Simulation summary

According to DFT-r2SCAN, a Zn atom (bonded to 4 O at 1.91 to 2.02 Å) in a-In–Ga–Zn–O with cation ratio In:Ga:Zn = 2:1:2 (sample 3, generated by quenching, no defect introduced) (remark: such values missed their lab check; a learned potential made the glass) has a ⁶⁷Zn quadrupolar coupling constant C_Q of 19.8 MHz and an asymmetry parameter η of the electric field gradient tensor of 0.54.